DFT results

- S2 Se1 Zn3 [#119], -1.5% biaxial strain parallel to (001): Stillinger-Weber (force field) cell volume per atom 21 Å3/atom
- Ni2 Si4 Ti1 W1 [#10]: PET-OMat-S (machine-learned potential) incompressibility 159 GPa
- Hf1 O4 Zr1 [#88], +3% (001) biaxial strain, out-of-plane dimension fixed: GGA-PBE energy relative to the unstrained structure 33.01 meV per atom, average in-plane stress (tensile positive) 14.79 GPa
- HfZr2TaSi4 [Pmmm], at 3 GPa: GGA-PBEsol a 3.765 Å, b-axis lattice constant 4.618 Å, cell length c 7.582 Å, density 8.242 g/cm^3, ⟨dNN⟩ 2.656 Å, smallest first-neighbour distance of zirconium 2.697 Å
- C15 ZrMn2 [#227], spins antiparallel between neighbouring (001) planes: LDA (remark: doubtful: it includes the strain energy of another functional's geometry) total energy relative to the ferromagnetically initialized calculation 52.60 meV per Mn atom
- Mo1 S2, isolated sheet, uniaxial ε = -1.5% along the shortest lattice translation: GFN1-xTB (tight binding) electron effective mass m* 0.54 m₀
- Sn2GeSi2 [R3m], +2% biaxial strain in the (0001) plane, other dimensions held: LAK DOS within ~0.2 eV of EF 0.020 states/eV per atom
- F4 Li1 Na1 Ni1 [#91]: r²SCAN largest on-site spin moment 1.760 Bohr magnetons
- Au1 Co2 In2 Ni1 [#156]: GGA-PBEsol cell volume per atom 14 Å3/atom
- Sn2SSe3 [P3m1]: PBEsol+D3(BJ) (remark: doubtful: it relaxed to a cell whose proportions differ from the given one's by over 8%) cell volume per atom 23 Å3/atom
- tetragonal BaO2 [I4/mmm], +2% uniaxial strain along [100]: GGA-PBEsol ε(0) 17 [experimental value: unstrained BaO2 (C11, I4/mmm): static permittivity 10.7 (at 2 MHz)]
- C4 Sc1 Ti3 [#65], +1.5% biaxial strain parallel to (010): GFN1-xTB (tight binding) energy relative to the unstrained structure 5.868 meV per atom, average in-plane stress (tensile positive) 5.932 GPa
- In4C2Ge [R3m]: LDA formation energy 0.8 eV per atom
- Cr1 Si1 Te3, isolated sheet, biaxial strain ε∥ = +2%: GGA-PBE largest on-site spin moment 3.098 Bohr magnetons, energy relative to the unstrained structure 7.167 meV per atom, avg. in-plane σ2D (tension > 0) 1.390 N/m
- C, isolated sheet, biaxial strain ε∥ = -1%: LDA energy relative to the unstrained structure 7.140 meV per atom, avg. in-plane σ2D (tension > 0) -4.517 N/m
- CaCO3 [Pnma], +2.4% biaxial strain in the (001) plane, other dimensions held: GGA-PBE electron effective mass m* 1.48 m₀
- trirutile CoTa2O6, spin-restricted: GGA-PBEsol energy difference ΔE relative to the calculation started from ferromagnetic (FM) order 364.0 meV per Co atom
- Co2 Ga5 Ru3 [#166], -1.5% biaxial strain parallel to (0001): GGA-PBE perpendicular strain ε⊥ along the (0001) normal 1.461 %
- tetragonal TiH2: PET-OMAD-S (machine-learned potential) (remark: without LO-TO splitting) highest-frequency Γ mode without LO–TO splitting 1338 cm^-1
- W3N8 [Cmmm]: SevenNet-0 (machine-learned potential) (remark: doubtful: it relaxed to a cell whose proportions differ from the given one's by over 8%) cell volume per atom 13 Å3/atom
- Au2CoSn [Fm-3m]: MACE-MPA-0 (machine-learned potential) (remark: without LO-TO splitting) highest-frequency Γ mode without LO–TO splitting 122 cm^-1
- Cd1 Ga2 Se4 [#82], cell parameters taken from CdGa2S4: HSE06@PBE calculated smallest direct gap 2.432 eV [experimental value: unstrained Cd1 Ga2 Se4 (I-4): smallest direct gap 2.43 eV (optical absorption)]
- CrFeBP [Pmn21]: PET-OMat-S (machine-learned potential) formation energy -0.2 eV per atom
- Al1 As2 B3 P2 [#8]: GGA-PBEsol density 3.862 g/cm^3, ⟨dNN⟩ 2.054 Å, a 11.42 Å, b-axis lattice constant 3.402 Å, cell length c 6.086 Å, lattice angle β of the conventional cell 99.49 degrees
- Bi1 Sb1 Se3, isolated sheet: LDA (remark: doubtful) electron affinity (EA) 5.2 eV
- Ga2 S1 Se1 [#160]: PBE+D3(BJ) (remark: doubtful) cell length c 23.50 Å
- C8 Si7 Sn1 [#156], -2% [0001] uniaxial strain: GGA-PBEsol cell volume per atom 11 Å3/atom
- C1 Si1 Ta1 W1 [#160], -2% biaxial strain parallel to (0001): GGA-PBE a 3.044 Å, cell length c 20.11 Å, density 12.50 g/cm^3, ⟨dNN⟩ 2.279 Å, smallest first-neighbour distance of carbon 2.104 Å, longest C–neighbour distance in the first coordination sphere 2.171 Å
- ScTaP2Cl2 [P2/m]: PBE+D3(BJ) DOS within ~0.2 eV of EF 0.312 states/eV per atom
- Mo3 S6 Se2 W1 [#6], +1% [010] uniaxial strain: r²SCAN+D3(BJ) (remark: doubtful) electron effective mass m* 0.66 m₀
- Pb8 S6 Se1 Te1 [#166], -1.5% strain along the [0001] axis, no transverse cell relaxation: GGA-PBE calculated band gap 0.4 eV
- O4 Ti1 V1 [#119], F222 starting geometry: LDA DOS within ~0.2 eV of EF 0.534 states/eV per atom, spin polarisation of the electronic states near the Fermi level 83.35 %, largest on-site spin moment 0.788 Bohr magnetons